Simulation summary

crystal, symmetry, system, method, remark, isotropic component of the ¹⁷⁷Hf hyperfine tensor [MHz], b(¹⁷⁷Hf) in A∥ = a + 2b [MHz]
HfO2, Pca21, "vacancy of O next to a vacancy of O, charge -1, spin 1/2, on the O site with 4 Hf at a mean 2.18 Å and the O site with 4 Hf at a mean 2.18 Å, about C1 symmetry, nucleus: Hf with 5 O at 2.04 to 2.26 Å, 3.26 Å from the atom with the most spin", DD-PBE0 on HSE06 geometries, "hardly checked against measurements for such a metal; this charge is never the stable one; the electron may be partly the host's own; the orbital term is left out, and may be large; the isotropic part lacks core polarization", 81.3, 6.21